Calculated properties

SiMe3Cl adsorbed on diamond(111), with one H on each top C atom, adsorbed as the whole molecule, 1.14 per square nanometre / r2SCAN+rVV10 / net Bader charge on the adsorbate: -0.02 e / vacuum level shift on adsorption: -0.37 eV
•As(Ga2As) dangling bond near the Al₂O₃/GaAs(001) interface with As termination, 1.2 Å into the GaAs from interface 1, the upper As-terminated (001) face of GaAs against Al2O3, total charge 0, reaction: As• + HF → As-F + H / HISS (remark: one path at one site in one model; the dangling bond's spin starts on another atom; the released atom ends up bonded, not free; an end point may not be fully relaxed; the path dips below its start; not checked against measurements) / energy of the initial state relative to the neutral dangling bond alone and HF in the gas: -0.32 eV